Calculated properties

Calculations on C15 LaNi2 with PBEsol (remark: without LO-TO splitting) yield a top optical phonon of 233 cm⁻¹. With PBEsol, we obtain for Nb3Co2Cu (P4/mmm) (remark: without LO-TO splitting) a top optical phonon of 240 cm⁻¹. With PBEsol, we obtain for ScTaFeGe2 (C2/m) (remark: without LO-TO splitting) a top optical phonon of 362 cm⁻¹. Calculations on YMn2Co2 (I4/mmm) with MACE-MPA-0 (machine-learned potential) (remark: not the ground state; without LO-TO splitting) yield a top optical phonon of 210 cm⁻¹.